Calculated properties

crystal; space group; functional; atomic volume [Å³/atom]
InO (indium(II) oxide); P4_12_12; MACE-MPA-0 (machine-learned potential); 23.2
SrGe2Br6; C2/m; LDA; 29.6